* cubic In4As3N (Pm-3m, cubic): TPSS (remark: doubtful) N(E) within ~0.4 eV of EF 0.459 states/eV per atom
* L11 NiCu (R-3m, rhombohedral): DFT-PBEsol V/N 10.8 Å³ per atom
* rhombohedral SiSn(10-11) (R-3m, rhombohedral), H-capped slab of thickness 7.1 Å: DFT-PBE ionization potential 4.18 eV
* tetragonal CuRh2Se4 (I41/amd, tetragonal), neutral vacancy on the Se sublattice (VSe), cell size N_atoms = 28: DFT-r2SCAN mean outward NN displacement Δr around the defect 0.172 Å, largest host-atom relaxation distance 0.487 Å